DFT results

## B2 VRu (Pm-3m), -1% biaxial strain in the (111) plane
DFT (PBEsol) results
computed band gap: 0.0 eV
measured: unstrained VRu (CsCl type, Pm-3m): band gap 0 eV (a metal, no gap)